Calculated properties

Ru solute in Ta₄N₃ [I4/mmm, no. 139] (ordered compound, chemical-potential bounds set by the pure elements or by vacancy formation energy reaching zero, other compounds ignored) was studied in optB86b-vdW on r2SCAN geometries (remark: the same calculation in r2SCAN missed its lab check), where its activation energy for Ta-vacancy-mediated diffusion at equilibrium under Ta-rich conditions, referenced to the most stable site equals 4.29 eV and its N-rich equilibrium activation enthalpy of diffusion via V_Ta, with its most stable site as the zero of energy equals 3.49 eV.